| Compound | Case | Theory | Closest Sn-C distance [Å] |
|---|---|---|---|
| gaseous Sn(MeCp)2⁺ | doublet, rearranged, cation of: bis(methylcyclopentadienyl)tin | ωB97X-D3(BJ) | 2.417 |